Simulation summary

| compound | symmetry | functional | bulk elastic modulus [GPa] |
|---|---|---|---|
| Li4ZrS4 | I-42m | PET-OMAD-S+D3(BJ) (machine-learned potential) | 31 |